First-principles data

Task: estimate the r²SCAN result for the (001) facet of Er₃TlS [Pnma].
Answer: work function 2.97 eV

Task: estimate the r²SCAN result for the (111) surface of Mn3Au11 [C2/m].
Answer: work function 4.30 eV

Q: What does r2SCAN+rVV10 give for the (114) facet of Pd₅Cd₃ [I4/mmm]?
A: The work function is 4.66 eV.

Task: estimate the r²SCAN result for the (10-12) facet of Ti₃SiN₂ [P6₃/mmc].
Answer: work function 3.50 eV

Task: estimate the r²SCAN result for the (110) facet of B2 PdAl.
Answer: work function 4.84 eV

Q: What does r²SCAN give for the (310) facet of NaAu₄In₂ [I4/mcm]?
A: The work function is 4.07 eV.

Q: What does r2SCAN+rVV10 give for the (041) facet of Zr₃Bi₂Sb [Cmcm]?
A: The work function is 4.17 eV.

Task: estimate the r2SCAN+rVV10 result for the (10-10) facet of CoAl₆Ge₂ [P-62m] (spin-restricted).
Answer: work function 4.09 eV